{"formula": "single Pt adatom on 1L h-BN", "xc": "r2SCAN+rVV10", "shortest distance to an N atom at the most stable adsorption site [Å]": 2.00, "adatom height at the lowest-energy site, relative to the outermost atom of the clean surface [Å]": 2.14, "Bader charge in the most favourable adsorption site [e]": -0.10, "magnitude of the Hirshfeld atomic spin population N↑ − N↓ of the adatom at the minimum-energy site [μB]": 0.00}